Compound, System, Functional, Remark, Thermochemical threshold energy at 0 K [eV]
appearance of H⁺ from gaseous SiH(CF3) under electron impact (co-products: Si(CF3) + 2 e⁻), -, PBE0-D3(BJ)//ωB97X-D3(BJ), not checked against measurements, 16.74
the gas-phase ion-pair formation e⁻ + Mo(N2) → Mo⁻ + N2⁺ + e⁻, -, PBE0-D3(BJ)//ωB97X-D3(BJ), not checked against measurements, 15.40
dissociative electron attachment to gas-phase Sc(OH)2 forming OH⁻ and Sc(OH), -, r2SCAN-D4//ωB97X-D3(BJ), not checked against measurements, 3.60
the gas-phase ion-pair formation e⁻ + SnCl2(NH2)2 → SnCl2(NH2)⁺ + NH2⁻ + e⁻, -, B2GP-PLYP-D3(BJ)//ωB97X-D3(BJ), not checked against measurements, 10.36
electron-impact ion-pair formation from gas-phase CFBr2 giving CBr2⁺ and F⁻, -, r2SCAN-D4//ωB97X-D3(BJ), not checked against measurements, 9.70
F⁻ + C2HF⁺ ion-pair channel of gas-phase CHF=CF under electron impact, "parent molecule: 1,2-difluorovinyl radical", CCSD(T)//ωB97X-D3(BJ), not checked against measurements, 10.15
the gas-phase dissociative electron attachment e⁻ + Ta(NtBu)(OH) → Ta(OH)⁻ + NtBu, -, B2GP-PLYP-D3(BJ)//ωB97X-D3(BJ), not checked against measurements, 5.98
gas-phase ion-pair formation e⁻ + Pt(MeCp)Me2 → PtMe2⁺ + MeCp⁻ + e⁻, -, PBE0-D3(BJ)//ωB97X-D3(BJ), not checked against measurements, 9.05
the gas-phase dissociative ionization e⁻ + SnCl3 → SnCl2 + Cl⁺ + 2 e⁻, -, r2SCAN-D4//ωB97X-D3(BJ), not checked against measurements, 15.04
fragmentation of an isolated MoBr(CO) molecule into MoBr⁻ and CO upon electron attachment, -, ωB97M-V//ωB97X-D3(BJ), not checked against measurements, 0.06
dissociative electron attachment to gas-phase CoCl2(PH3) yielding Cl⁻ and CoCl(PH3), -, r2SCAN-D4//ωB97X-D3(BJ), not checked against measurements, -0.18
the gas-phase ion-pair formation e⁻ + SiH3(StBu) → SiH3⁻ + StBu⁺ (rearranged) + e⁻, -, CCSD(T)//ωB97X-D3(BJ), not checked against measurements, 8.68
dissociative electron attachment to gas-phase AlF3(THF) yielding F and AlF2(THF)⁻ as a loosely bound ion–neutral complex, thf: tetrahydrofuran, PBE0-D3(BJ)//ωB97X-D3(BJ), not checked against measurements, 5.76
"dissociative electron ionisation of an isolated TiF4(CO) molecule into TiF4⁺, neutral CO and 2 outgoing electrons", -, ωB97M-V//ωB97X-D3(BJ), not checked against measurements, 14.50
appearance of Cl⁺ from gaseous MoH2Cl4 under electron impact (co-products: MoH2Cl3 + 2 e⁻), -, ωB97M-V//ωB97X-D3(BJ), not checked against measurements; the neutral has a lower form, 14.71
gas-phase dissociative electron attachment e⁻ + i-C3F7OCH3 → CH3OC(CF3)2 + F⁻, parent molecule: heptafluoroisopropyl methyl ether, PBE0-D3(BJ)//ωB97X-D3(BJ), not checked against measurements, 1.31